With r2SCAN+rVV10, we obtain for KOsONBr5 [P-1] an occupation n_2p per N atom of 2.6, a centroid of the occupied N 2p PDOS (E_VBM = 0) of -7.92 eV, an occupation n_4p per Br atom of 5.3 and a centroid of the occupied Br 4p PDOS (E_VBM = 0) of -1.64 eV.